Ta substituting for Ge in pyrite-type GeN2 (Pa-3) (1 in 8) was studied in DFT-LDA, where its net spin moment of the cell equals 0.906 μB and its largest spin moment on one atom equals 0.541 μB.
Within HSE06 hybrid DFT, Zn2SnS4 (zinc tin sulfide) (P-42m) is found to have a density of 3.975 g/cm³, a mean distance to the nearest neighbour of 2.365 Å, a lattice constant a of 5.452 Å, a lattice constant c of 5.308 Å and a mean distance from S to its 3 nearest neighbours of 2.374 Å.
The (1 0 0) facet of Ta-Ru-Rh-Ga compound TaRuRhGa (I-4m2) (4.1 Å film) was studied in r2SCAN meta-GGA, where its work function equals 4.49 eV.
Within r²SCAN+SOC, neutral antimony on the tantalum site in Ta6GaSb (tantalum gallium antimonide) (Pm-3) (32-atom cell) is found to have a density of states within about 0.4 eV of the Fermi level of 0.702 states/eV per atom.
Within GGA-PBEsol, Ga3AlAs3Sb (R3m) (remark: without LO-TO splitting) is found to have a top optical phonon of 337 cm⁻¹.
The (001) surface of Al2O3 (C2/c) (11.6 Å film) was studied in sX-LDA (remark: doubtful: it includes the strain energy of another functional's geometry), where its surface energy equals 1.70 J/m². Experimentally, Al2O3 (phase not stated) has a mean surface energy of 0.905 J/m² (face).
Within WC, the NaPSe3(1 1 0) surface (C2/m) (12.0 Å film) is found to have a calculated smallest direct gap of 1.433 eV.
Within HSE06 hybrid DFT, antimony incorporated on the selenium sublattice (6-fold site) in Rb2BaSn2Se4 (rubidium barium tin selenide) (C2/m) (1 in 12) (remark: doubtful: it includes the strain energy of another functional's geometry) is found to have a substitution energy of 2.01 eV.
The (11-20) facet of TlCrOsO6 (thallium chromium osmium oxide) (P312) (10.2 Å film) was studied in HISS, where its electron affinity equals 6.53 eV.
Within GGA-PBEsol, the Cr-Co compound CrCo3 (I4/mmm) (remark: doubtful) is found to have a lattice constant a of 3.450 Å, a lattice constant c of 6.895 Å, a density of 9.256 g/cm³, a mean distance to the nearest neighbour of 2.439 Å and a shortest distance between two atoms of 2.439 Å.
The (1 0 0) facet of Mn-Co-Sn compound MnCoSn4 (I422) (12.9 Å film) was studied in GGA-PBEsol, where its net moment equals 0.50 μB per atom.
Neutral interstitial lanthanum in CaLa3Te4 (calcium lanthanum telluride) (P6_3/mmc) (64-atom cell, from the pure elements) was studied in MACE-MPA-0 (machine-learned potential), where its defect formation energy equals 1.85 eV.
In4GaB3Sb8 (P3m1) was studied in DFT-LDA, where its volume equals 26.5 Å³ per atom.
the CrB-type WB(1 0 0) surface (6.3 Å film) was studied in GGA-PBEsol, where its surface energy equals 4.06 J/m².
Gadolinium incorporated on the yttrium sublattice in YPd5Te (yttrium palladium telluride) (P4/mmm) (1 in 4) was studied in r2SCAN meta-GGA, where its density of states within about 0.4 eV of the Fermi level equals 0.348 states/eV per atom, its spin polarisation near the Fermi level equals 0.20 %, its net spin moment of the cell equals 7.066 μB and its largest spin moment on one atom equals 7.054 μB.
Phosphorus incorporated on the sulfur sublattice in TiSn3S4Te4 (C2/m) (1 in 12) was studied in HISS, where its density of states within about 0.4 eV of the Fermi level equals 0.168 states/eV per atom.
the monoclinic Na3ScF6(0 0 1) surface (16.2 Å film) was studied in GGA-PBEsol, where its electron affinity equals 1.11 eV.
A freestanding sheet of TaMoS2Se2 (P2/m) (1 layer) was studied in r²SCAN+D3(BJ), where its cleavage energy equals 0.45 J/m².
Ru2AuAl3 (P4/mmm) was studied in HSE06 hybrid DFT, where its density of states within about 0.2 eV of the Fermi level equals 0.175 states/eV per atom.
Within r2SCAN meta-GGA, a neutral oxygen vacancy defect (site 9 of 10) in Li6CuB4O10 (P1) (42-atom cell) (remark: doubtful: the moment doesn't fit the electron count, so bands are partly filled on this k-mesh) is found to have a net spin moment of the cell of 0.840 μB and a largest spin moment on one atom of 0.328 μB.
Within r2SCAN meta-GGA, neutral interstitial nitrogen in Zn-Ga compound Zn2Ga (I4/mmm) (27-atom cell, Ga-rich) is found to have a defect formation energy of 2.01 eV.
The (0 1 0) facet of ZrMo2B4 (zirconium molybdenum boride) (Immm) (8.2 Å film) was studied in r2SCAN meta-GGA, where its mean distance to the nearest neighbour equals 2.049 Å, its distance between the film's outermost nuclei equals 6.725 Å and its shortest distance between two atoms equals 1.805 Å.
Within HSEsol, the (1 1 0) facet of Mg-Sc-Fe compound MgSc2Fe (P4/mmm) (8.8 Å film) is found to have a work function of 3.50 eV.
Within r2SCAN meta-GGA, the Ti-V-Cr-Cu compound Ti6V6CrCu2 (Fmmm) is found to have a density of states within about 0.4 eV of the Fermi level of 1.262 states/eV per atom and an energy of mixing from Ti2V2Cu and Ti2V2Cr in the I4/mmm structure of 1.950 meV/atom.